We ran r²SCAN on monoclinic Cu₇Ge₃ (C2/m, #12) and found that its interband ε2 (0.5 eV) is 112, its interband ε2 (0.75 eV) is 60, its interband ε2 (1 eV) is 41, its interband ε2 (1.25 eV) is 28, its interband ε2 (1.5 eV) is 20 and its interband ε2 (2 eV) is 15.

We ran r²SCAN on orthorhombic Ca₅YIn₆ (Immm, #71) and found that its interband ε2 (0.5 eV) is 37, its interband ε2 (0.75 eV) is 22, its interband ε2 (1 eV) is 16, its interband ε2 (1.25 eV) is 15, its interband ε2 (1.5 eV) is 19 and its interband ε2 (2 eV) is 19.

We ran r²SCAN on TbRuGe (Pnma) and found that its interband ε2 (3 eV) is 14 and its interband ε2 (5 eV) is 10.

When orthorhombic Mg₅In₃ (Cmmm, #65) is calculated with r²SCAN, the interband ε2 (0.5 eV) is 99, the interband ε2 (0.75 eV) is 64, the interband ε2 (1 eV) is 36, the interband ε2 (1.25 eV) is 42, the interband ε2 (1.5 eV) is 45 and the interband ε2 (2 eV) is 22.

We ran r²SCAN on tetragonal Ag₄Zn₅Ga (P4/mmm, #123) and found that its interband ε2 (0.5 eV) is 58, its interband ε2 (0.75 eV) is 37, its interband ε2 (1 eV) is 46, its interband ε2 (1.25 eV) is 39, its interband ε2 (1.5 eV) is 26 and its interband ε2 (2 eV) is 14.

When LaRh2SnAs (P4/nmm) is calculated with r²SCAN, the interband ε2 (0.5 eV) is 42, the interband ε2 (0.75 eV) is 34, the interband ε2 (1 eV) is 31, the interband ε2 (1.25 eV) is 25, the interband ε2 (1.5 eV) is 18 and the interband ε2 (2 eV) is 13.

When Sn5AsTe4 (I4/mmm) is calculated with r2SCAN+rVV10, the interband ε2 (0.5 eV) is 18, the interband ε2 (0.75 eV) is 4.8, the interband ε2 (1 eV) is 13, the interband ε2 (1.25 eV) is 43, the interband ε2 (1.5 eV) is 70 and the interband ε2 (2 eV) is 44.

When tetragonal FeCo₂Al₄ (I4/mmm, #139) is calculated with r²SCAN, the interband ε2 (0.5 eV) is 35, the interband ε2 (0.75 eV) is 44, the interband ε2 (1 eV) is 46, the interband ε2 (1.25 eV) is 37, the interband ε2 (1.5 eV) is 31 and the interband ε2 (2 eV) is 15.

When cubic CaScRh₄ (F4̄3m, #216) is calculated with r²SCAN, the interband ε2 (0.5 eV) is 50, the interband ε2 (0.75 eV) is 59, the interband ε2 (1 eV) is 60, the interband ε2 (1.25 eV) is 52, the interband ε2 (1.5 eV) is 56 and the interband ε2 (2 eV) is 24.

When monoclinic Mg₈Pd₂Ga (Cm, #8) is calculated with r²SCAN, the interband ε2 (3 eV) is 7.0 and the interband ε2 (5 eV) is 2.6.

When orthorhombic LaMg₂Bi₂ (Cmcm, #63) is calculated with r2SCAN+rVV10, the interband ε2 (0.5 eV) is 37, the interband ε2 (0.75 eV) is 28, the interband ε2 (1 eV) is 20, the interband ε2 (1.25 eV) is 18, the interband ε2 (1.5 eV) is 19 and the interband ε2 (2 eV) is 24.

When trigonal Hf₂N (dihafnium nitride) (P3̄m1, #164) is calculated with r²SCAN, the interband ε2 (3 eV) is 10 and the interband ε2 (5 eV) is 7.6.

We ran r²SCAN on hexagonal NbMoSi (P6̄2m, #189) and found that its interband ε2 (0.5 eV) is 35, its interband ε2 (0.75 eV) is 34, its interband ε2 (1 eV) is 30, its interband ε2 (1.25 eV) is 26, its interband ε2 (1.5 eV) is 30 and its interband ε2 (2 eV) is 34.

We ran r²SCAN on orthorhombic V₂Ni₅Ru (Pbam, #55) and found that its interband ε2 (3 eV) is 26 and its interband ε2 (5 eV) is 6.9.

We ran r²SCAN on DyIrGe2 (Immm) and found that its interband ε2 (3 eV) is 14 and its interband ε2 (5 eV) is 11.

When cubic Sr₂ZrNbO₆ (Fm3̄m, #225) is calculated with r²SCAN, the interband ε2 (3 eV) is 0.34 and the interband ε2 (5 eV) is 1.7.